[HSE06 on r2SCAN+rVV10 geometries] unsupported w-GaN(0001) film (P6_3mc, 3 cation layers), 2×2 supercell, 3 F⁻ adsorbed on the positive surface and as many H⁺ on the negative surface per 35 Å² cell (remark: not checked against measurements; rough, as the bare film leaves this phase): total-energy change per pair of compensating surface charges, relative to the bare film, with HF consumed (negative if favored) = -2.313 eV
[DD-PBE0] O_i in a-In-Ga-Zn-O (In:Ga:Zn = 3:2:1), site with a peroxide configuration at q = 0, O–Ga and O–In bonds of 1.86 and 2.18 Å on one O and 2.16 and 2.17 Å on the other, respectively, E_F at the CBM, referenced to ½O₂ (remark: a learned potential made the glass; not checked against measurements, and a related check on crystals missed; one site in one model): formation energy at charge 0 = 0.57 eV, formation energy at charge -2 = -1.31 eV
[HSE06 (partly with r2SCAN force constants) + T-matrix and Boltzmann transport] 4H-silicon carbide, substitutional Al impurity at the C site (AlC), 4H, C(h) site, charge state +1, 2 unpaired electrons, free-carrier scattering neglected, directionally averaged (remark: the same calculation in r2SCAN missed its lab check on dopants that give free carriers; the defect's scattering is probably a little low; leaves out scattering by the defect's spin or reorientation; from a small supercell, whose images affect the defect strongly): defect density required to reduce the lattice thermal conductivity by 10% at 300 K = 1.8e+18 cm⁻³, defect density required to reduce the lattice thermal conductivity by 50% at 300 K = 3.8e+19 cm⁻³
[r2SCAN with semicore states] amorphous InGaZnO₄ with a low mass density of 5.24 g cm⁻³, Zn atom (bonded to 4 O at 1.90 to 2.13 Å), quenched structure 6, no defects (remark: such values missed their lab check; a learned potential made the glass): ⁶⁷Zn C_Q = 27.4 MHz
[ωB97M-V//ωB97X-D3(BJ)] gaseous ZrF4(NCMe), name: (acetonitrile)tetrafluorozirconium (remark: not checked against measurements; probably too low, as the hole spreads too widely): vertical ionization potential = 13.33 eV
[r2SCAN-D4//ωB97X-D3(BJ)] gas-phase ion-pair formation e⁻ + Ge(NHMe)(NEtMe) → Ge(NHMe)⁻ + NEtMe⁺ (rearranged) + e⁻ (remark: not checked against measurements; a ground state's spin is unsure): thermochemical threshold E_th(0 K) = 7.83 eV
[LC-ωPBE-D3(BJ)/SMD//B3LYP-D4 with no outer waters and a literature proton hydration energy] formation of the [TaF₄(OH)₂]⁻ anion by H⁺ release from aqueous [TaF₄(OH)(H₂O)] (remark: the same calculation in ωB97M-V/SMD missed its lab check; the method's mean absolute error on like measurements is 4.1 log units): pKa value at 25 °C = -1.2
[ωB97M-V//r2SCAN+rVV10] hydroxylated (0001) surface of α-Al₂O₃ with a bridging OH density of 15.3 nm⁻², reaction O-H* + SiMe3(OEt) → O-SiMe3* + EtOH (first ligand exchange), lateral cell area of 1.37 nm² (remark: r2SCAN+rVV10 missed its lab check on barriers): transition-state energy relative to the adsorbed state = 1.73 eV, transition-state energy relative to the separated reactants = 0.84 eV, reverse reaction barrier measured from an intermediate = 0.16 eV, overall barrier height, largest energy difference between any state and a later, higher one, counting desorption = 2.37 eV